Computed values

With r2SCAN, we obtain for Cu2ZrSi2 (I4/mmm, no. 139) an energy of formation of -0.5 eV per atom.
With HSE06, we obtain for trigonal ZrLi2F6 a calculated least direct gap of 9.23 eV and a density of 3.62 g/cm³.
Calculations on SnAu2La (R-3m, no. 166) (non-spin-polarized) with r2SCAN yield a shear modulus of 20 GPa and a Young's modulus of 56 GPa.
Calculations on monoclinic LiBO2 with r2SCAN yield a shear modulus of 37 GPa and a Young's modulus of 92 GPa.